DFT results

crystal  symmetry  system  theory  HSE06 refractive index at 270 nm  HSE06 birefringence at 270 nm
Cu6TaNbTe8  P-4m2  wavelength: 270  hybrid DFT (HSE06)  2.11  0.014